Computed values

With DFT (r2SCAN), we obtain for the Nb₁₀Ge₇ (112̄2) surface (#162) a surface energy of 1.91 J/m2. Calculations on the A15 V₃As (100) surface with DFT (r2SCAN) yield a surface energy of 2.52 J/m2. Calculations on the Mg₅Se₄S (130) surface (#36) with DFT (r2SCAN) yield a surface energy of 0.53 J/m2. Calculations on the BaLiP (0001) surface (#194) with r²SCAN+rVV10 yield a surface energy of 0.82 J/m2. With DFT (r2SCAN), we obtain for the Sn₃GaHf₅ (101̄1) surface (#193) a surface energy of 1.77 J/m2. Calculations on the Li₃NaGeO₄ (100) surface (#87) with DFT (r2SCAN) yield a surface energy of 0.90 J/m2. With DFT (r2SCAN), we obtain for the (10-11) surface of In3GeO6 (R-3) (remark: may be polar) a surface energy of 0.79 J/m2. With DFT (r2SCAN), we obtain for the Sr₈Cr₇O₃₂S (100) surface (#1) (no spin) a surface energy of 0.39 J/m2. Calculations on the AgCs₃Se₂ (112̄0) surface (#167) with r²SCAN+rVV10 yield a surface energy of 0.24 J/m2. Calculations on the (121) surface of KTaO3 (Pnma) with DFT (r2SCAN) (remark: perhaps lowered by a distortion) yield a surface energy of 0.24 J/m2. Calculations on the Pb₄Na₁₅ (211) surface (#220) with DFT (r2SCAN) yield a surface energy of 0.36 J/m2. With DFT (r2SCAN), we obtain for the W₂Ti₃O₁₂ (010) surface (#60) (remark: perhaps lowered by a distortion) a surface energy of 0.72 J/m2. With DFT (r2SCAN), we obtain for the triple perovskite Nb₂CoBa₃O₉ (011̄2) surface a surface energy of 0.92 J/m2. Calculations on the (20-1) surface of K2Zn3O4 (C2/c) with DFT (r2SCAN) yield a surface energy of 0.67 J/m2. With DFT (r2SCAN), we obtain for the (010) surface of Hf7MoO16 (P1) (remark: may be polar) a surface energy of 1.47 J/m2. With r²SCAN+rVV10, we obtain for the (110) surface of CsCl-type RuSi (Pm-3m) a surface energy of 2.01 J/m2. With DFT (r2SCAN), we obtain for the Sn₇RhBa₂₄O₄₀ (101) surface (#82) (remark: may be polar) a surface energy of 0.80 J/m2. Calculations on the NaBC₄N₄ (110) surface (#227) with DFT (r2SCAN) yield a surface energy of 0.19 J/m2. With DFT (r2SCAN), we obtain for the Pt₂V₄CN (101̄0) surface (#164) a surface energy of 2.14 J/m2. With r²SCAN+D4, we obtain for the (100) surface of AsTeSe4 (C2/m) a surface energy of 0.16 J/m2. With DFT (r2SCAN), we obtain for the Pt₇YSb₂ (001) surface (#139) a surface energy of 0.96 J/m2. With DFT (r2SCAN), we obtain for the CdMg₄Ca₇O₁₂ (101̄1) surface (#156) a surface energy of 0.76 J/m2. With DFT (PBEsol), we obtain for the cubic perovskite MoBaO₃ (210) surface (#221) a surface energy of 1.48 J/m2. Calculations on the YNaI₄ (120) surface (#13) with DFT (r2SCAN) yield a surface energy of 0.15 J/m2. Calculations on the ZnAg₂SiTe₄ (101) surface (#121) with r²SCAN+rVV10 yield a surface energy of 0.39 J/m2. With DFT (PBEsol), we obtain for the (101̄1) facet of kotulskite (PdTe) a surface energy of 0.53 J/m2. Calculations on the double perovskite WCaBa₂O₆ (110) surface (#225) with DFT (r2SCAN) yield a surface energy of 1.07 J/m2. Calculations on the Zr₅Te₈ (0001) surface (#166) with r²SCAN+rVV10 yield a surface energy of 0.46 J/m2. With r²SCAN+rVV10, we obtain for the Bi₃Te₂Se₂ (001) surface (#12) a surface energy of 0.29 J/m2. With DFT (r2SCAN), we obtain for the Sr₂F₅ (010) surface (#72) a surface energy of 0.43 J/m2. Calculations on the (100) surface of Hg2Cd3SeS4 (I-4m2) with DFT (r2SCAN) yield a surface energy of 0.36 J/m2. Calculations on the VIn₃O₆ (213̄4) surface (#148) with DFT (r2SCAN) yield a surface energy of 1.07 J/m2.